Simulation summary

| Formula | Symmetry | System | Functional | Remark | Surface energy [J/m²] |
|---|---|---|---|---|---|
| Y<sub>2</sub>LuScO<sub>6</sub> | P2<sub>1</sub>/c | (0 0 1) slab, t<sub>film</sub> = 8.6 Å | r2SCAN+D3(BJ)-ATM | - | 1.56 |
| MgPtAs | F-43m | (1 1 0) slab, t<sub>film</sub> = 8.6 Å | DFT (LDA) | doubtful: it includes the strain energy of another functional's geometry | 1.15 |
| Mg<sub>3</sub>ScNi<sub>4</sub> | P4/mmm | (1 1 0) slab, t<sub>film</sub> = 4.4 Å | MACE-MPA-0 (machine-learned potential) | - | 1.05 |
| Ag<sub>7</sub>Cu<sub>3</sub> | P4/mmm | (1 1 0) slab, t<sub>film</sub> = 4.0 Å | DFT (PBEsol) | - | 1.25 |
| Pd2NiSb6 | P-31m | (10-10) surface, 22.9 Å film | MACE-MPA-0 (machine-learned potential) | - | 0.57 |
| SrNiF4 | Cmc21 | (010) surface, 14.3 Å film | DFT (PBEsol) | not the ground state | 0.38 |
| NiAgCu<sub>5</sub> | R3m | (11-20) slab, t<sub>film</sub> = 3.9 Å | r2SCAN+rVV10 | doubtful: it includes the strain energy of another functional's geometry | 1.89 |
| LiTaO<sub>3</sub> (lithium metatantalate) | Cmcm | (0 1 0) slab, t<sub>film</sub> = 3.8 Å | MACE-MPA-0+D3(BJ) (machine-learned potential) | - | 2.99 |
| TlCdBr<sub>3</sub> | Pnma | (0 0 1) slab, t<sub>film</sub> = 15.2 Å | DFT (r2SCAN) | - | 0.12 |
| Li<sub>3</sub>BrI<sub>2</sub> | Imm2 | (0 1 0) slab, t<sub>film</sub> = 13.1 Å | DFT (PBEsol) | - | 0.15 |
| FeCo<sub>3</sub> | I4/mmm | (1 0 0) slab, t<sub>film</sub> = 8.7 Å | DFT (r2SCAN) | - | 2.51 |
| Cu<sub>5</sub>Sb | C2/m | (0 1 0) slab, t<sub>film</sub> = 3.7 Å | DFT (r2SCAN) | - | 1.16 |
| Zr<sub>2</sub>ZnIn | Pmmm | (1 1 0) slab, t<sub>film</sub> = 9.9 Å | DFT (LDA) | doubtful: it includes the strain energy of another functional's geometry | 1.65 |
| MgYPdAg | F-43m | (1 1 0) slab, t<sub>film</sub> = 7.2 Å | DFT (r2SCAN) | - | 1.00 |
| ordered Ta<sub>3</sub>W<sub>0.5</sub>Mo<sub>0.5</sub> | I4/mmm | (1 0 0) slab, t<sub>film</sub> = 11.4 Å | SevenNet-l3i5 (machine-learned potential) | - | 1.98 |
| LaInO | P4/nmm | (100) surface, 10.1 Å film | hybrid DFT (HSE06) | doubtful: it includes the strain energy of another functional's geometry | 0.60 |
| SrIr<sub>2</sub>CuGa<sub>4</sub> | R-3m | (11-20) slab, t<sub>film</sub> = 10.6 Å | vdW-DF-cx | doubtful: it includes the strain energy of another functional's geometry | 1.30 |
| Pd<sub>8</sub>Te | I4/mmm | (1 1 0) slab, t<sub>film</sub> = 11.7 Å | hybrid DFT (HSE06) | doubtful: it includes the strain energy of another functional's geometry | 1.47 |
| Rb2TaF2Br4 | C2/m | (110) surface, 11.9 Å film | vdW-DF2 | doubtful: it includes the strain energy of another functional's geometry | 0.17 |
| YLuO<sub>3</sub> | R-3 | (10-11) slab, t<sub>film</sub> = 9.3 Å | r2SCAN+SOC | - | 1.86 |
| CuSnSbSe3 | P21/m | (010) surface, 10.0 Å film | DFT (r2SCAN) | doubtful: it includes the strain energy of another functional's geometry | 0.25 |
| In<sub>2</sub>TeMoO<sub>8</sub> | Cmmm | (0 1 0) slab, t<sub>film</sub> = 10.4 Å | DFT (PBEsol) | - | 0.38 |
| CuHfNS | R-3m | (11-20) surface, 3.6 Å film | r2SCAN+D3(BJ)-ATM | - | 1.33 |
| TiAg2Cu3Al4 | Cm | (010) surface, 8.3 Å film | hybrid DFT (HSE06) | doubtful: it includes the strain energy of another functional's geometry | 1.07 |